First-principles data

Compound	Case	Theory	Remark	Result
substitutional nitrogen (N_O) near the interface in an amorphous SiO2-on-InGaZnO4 stack, both layers amorphous	at a depth of 1.3 Å in amorphous InGaZnO4 from interface 1	TASK	one site in one model; the glass itself may hold the carrier; includes a wider rearrangement of the stack; an unsure charge correction; its depth differs with its charge; the same calculation in HSE06 missed its lab check	transition level above valence band of amorphous InGaZnO4 (+3/0) 0.91 eV; transition level above valence band of amorphous InGaZnO4 (+2/0) 0.63 eV
O_i point defect near the interface of a-HfO2 on a-InGaZnO4	distance 0.0 Å into a-HfO2 from interface 1, bonding: 2 O (q = +2), 1 Ga + 1 Hf + 1 Zn (q = -2)	HSE06	one site in one model; includes a wider rearrangement of the stack; the defect moves or rebonds away from this site; not converged with the cell's size; its depth differs with its charge; this method missed its lab check	transition level above valence band of amorphous InGaZnO4 (0/-2) 1.58 eV; transition level below conduction band of amorphous InGaZnO4 (0/-2) 1.05 eV; transition level above valence band of amorphous HfO2 (0/-2) 1.31 eV; transition level below conduction band of amorphous HfO2 (0/-2) 4.24 eV
V_O + N near the interface of a-Al2O3 on a-InGaZnO4	at a depth of 6.6 Å in amorphous InGaZnO4 from interface 2	HISS	one site in one model; a metastable level in HSE06; the glass itself may hold the carrier; the defect moves or rebonds away from this site; includes a wider rearrangement of the stack; an unsure charge correction; the same calculation in HSE06 missed its lab check	transition level above valence band of amorphous InGaZnO4 (+5/+4) 2.90 eV; transition level above valence band of amorphous InGaZnO4 (+4/+3) 3.24 eV